AgCa6Ga5 in Cmmm by PBEsol => lattice constant a 5.106 Å, lattice constant b 15.33 Å, lattice constant c 7.253 Å, density 4.076 g/cm³, mean distance to the nearest neighbour 3.123 Å, shortest distance between two atoms 3.117 Å
chalcopyrite silver aluminium diselenide, Lu dopant on an Ag site, 1-in-8 replacement by r2SCAN => lattice constant a 6.039 Å, lattice constant c 11.05 Å, mean distance from the doped site to its 4 nearest neighbours 2.699 Å, change in volume per atom 2.307 %
CuAu-type BiLi, Sb dopant on a Bi site, 1-in-16 replacement by r2SCAN (remark: doubtful: the k-mesh, or the interpolation on it, may be too coarse) => lattice constant a 3.345 Å, lattice constant c 4.199 Å
In2S2Se in C2/c by HSE06 => lattice constant a 11.63 Å, lattice constant b 6.678 Å, lattice constant c 7.220 Å, density 5.324 g/cm³, mean distance to the nearest neighbour 2.586 Å, β of the conventional cell 124.0 °
CdHgOSe in Pca21, Cu dopant on a Hg site, 1-in-8 replacement by PBEsol => lattice constant a 6.642 Å, lattice constant b 7.842 Å, lattice constant c 6.361 Å, mean distance from the doped site to its nearest neighbour 1.931 Å, change in volume per atom -2.063 %
Mg2Rh6C in Fm-3m by r2SCAN => lattice constant a 7.860 Å, density 9.274 g/cm³, mean distance to the nearest neighbour 2.187 Å, shortest distance between two atoms 2.018 Å
Ba3GaO5 in I4/mcm, F dopant on an O site (14-fold site), 1-in-20 replacement by r2SCAN => lattice constant a 7.240 Å, lattice constant c 11.80 Å, mean distance from the doped site to its 14 nearest neighbours 3.064 Å, change in volume per atom 0.031 %
In3S6Sc in P21/m, Y dopant on a Sc site, 1-in-4 replacement by r2SCAN => lattice constant a 10.71 Å, lattice constant b 3.816 Å, lattice constant c 11.16 Å, mean distance from the doped site to its 8 nearest neighbours 2.852 Å, change in volume per atom 1.024 %